Simulation summary

We ran DFT (PBEsol) on substitutional Ga on the Al site (GaAl) (site 3 of 5) in Al$_{9}$PtMo$_{2}$ (No. 146) (substituted fraction x = 1/36) and found that its ΔE$_{sub}$ is 0.2 eV. We ran HSE06 hybrid DFT on substitutional Sn on the In site (SnIn) (site 3 of 3) in In$_{5}$La$_{3}$ (No. 63) (substituted fraction x = 1/20) and found that its ΔE$_{sub}$ is -0.5 eV. We ran DFT (PBEsol) on substitutional Bi on the Ge site (BiGe) in wurtzite-derived magnesium germanium nitride (substituted fraction x = 1/8) and found that its ΔE$_{sub}$ is 4.1 eV. We ran HSE06 hybrid DFT on substitutional Hf on the vanadium site (Hf$_{\mathrm{V}}$) in VCoO$_{4}$ (No. 12) (substituted fraction x = 1/6) and found that its ΔE$_{sub}$ is -0.6 eV. When substitutional Bi on the Se site (BiSe) (site 1 of 3) in Ag$_{3}$PSe$_{4}$ (No. 31) (substituted fraction x = 1/16) is calculated with HSE06 hybrid DFT (remark: doubtful: this method may have relaxed the cell to another structure than the given one), the ΔE$_{sub}$ is 1.5 eV. We ran MACE-MPA-0 (machine-learned potential) on substitutional Zn on the As site (ZnAs) in BiSr$_{5}$As$_{2}$ (No. 69) (substituted fraction x = 1/8) and found that its ΔE$_{sub}$ is 3.0 eV. We ran DFT (PBEsol) on substitutional Hf on the Lu site (HfLu) in LuYLa$_{2}$O$_{6}$ (No. 14) (substituted fraction x = 1/4) and found that its ΔE$_{sub}$ is 1.6 eV. We ran HSE06 hybrid DFT on substitutional Zn on the Cu site (ZnCu) (10-fold site) in Al$_{5}$Cu$_{3}$Ir$_{2}$ (No. 12) (substituted fraction x = 1/12) and found that its ΔE$_{sub}$ is 0.1 eV. When silicon at the gallium position in Be2CuGaS4 (I-42m) (1 of 4 replaced) is calculated with r2SCAN meta-GGA, the ΔE$_{sub}$ is 2.6 eV. When substitutional Zr on the Ti site (ZrTi) (next to 5 C and 1 N) in HfTiCN (No. 99) (substituted fraction x = 1/12) is calculated with r²SCAN+SOC (remark: doubtful: it includes the strain energy of another functional's geometry), the ΔE$_{sub}$ is 0.0 eV. We ran MACE-MPA-0 (machine-learned potential) on substitutional Sb on the Fe site (SbFe) in CuAl2-type iron digermanide (substituted fraction x = 1/8) and found that its ΔE$_{sub}$ is 2.1 eV. When Ge substituting for As (next to 4 Al) in GaAl3N2As2 (P3m1) (1 in 8) is calculated with r2SCAN meta-GGA, the ΔE$_{sub}$ is 1.5 eV. We ran rev-vdW-DF2 on substitutional Si on the C site (SiC) in Nb$_{2}$TiC$_{2}$ (No. 15) (substituted fraction x = 1/12) (remark: doubtful: it includes the strain energy of another functional's geometry) and found that its ΔE$_{sub}$ is 3.3 eV. We ran vdW-DF-cx on substitutional Ba on the Ca site (BaCa) in In$_{4}$Ni$_{2}$MgCa (No. 38) (substituted fraction x = 1/4) (remark: doubtful: it includes the strain energy of another functional's geometry) and found that its ΔE$_{sub}$ is 0.5 eV. When substitutional F on the O site (FO) in Ru$_{2}$SrO$_{6}$ (No. 162) (substituted fraction x = 1/18) is calculated with DFT-LDA (remark: doubtful: it includes the strain energy of another functional's geometry), the ΔE$_{sub}$ is -0.2 eV. When substitutional Al on the In site (AlIn) in InBa$_{5}$Si$_{2}$ (No. 69) (substituted fraction x = 1/4) is calculated with PET-MAD-S 1.6 (machine-learned potential), the ΔE$_{sub}$ is 0.9 eV. When Pd substituting for Al in Ti3AlC (R-3m) (1 in 7) is calculated with mBEEF (remark: doubtful: it includes the strain energy of another functional's geometry), the ΔE$_{sub}$ is -0.5 eV. We ran PET-MAD-S 1.6 (machine-learned potential) on substitutional Ga on the Nb site (GaNb) (12-fold site) in Nb$_{5}$Te$_{4}$ (No. 87) (substituted fraction x = 1/25) and found that its ΔE$_{sub}$ is 0.3 eV. We ran DFT (PBEsol) on substitutional Br on the Cl site (BrCl) in RhLiCs$_{2}$Cl$_{6}$ (No. 164) (substituted fraction x = 1/18) and found that its ΔE$_{sub}$ is 0.3 eV. We ran r2SCAN meta-GGA on Al substituting for Cd (3-fold site) in Cd3Tl2Sb3 (P-1) (1 in 12) and found that its ΔE$_{sub}$ is 0.6 eV. When Nb substituting for V (site 1 of 3) in V5Mo (P-3m1) (1 in 30) is calculated with DFT (PBEsol), the ΔE$_{sub}$ is 0.3 eV. We ran r²SCAN+SOC on substitutional Ge on the Ga site (GeGa) (5-fold site) in Ga$_{6}$La (No. 125) (substituted fraction x = 1/24) (remark: doubtful: it includes the strain energy of another functional's geometry) and found that its ΔE$_{sub}$ is 0.2 eV. When substitutional S on the As site (SAs) in HfCu$_{2}$As$_{2}$ (No. 164) (substituted fraction x = 1/18) is calculated with DFT (PBEsol), the ΔE$_{sub}$ is -0.2 eV. When substitutional Mo on the Cr site (MoCr) in CrSc$_{2}$H$_{6}$ (No. 225) (substituted fraction x = 1/4) is calculated with DFT (PBEsol), the ΔE$_{sub}$ is 0.4 eV.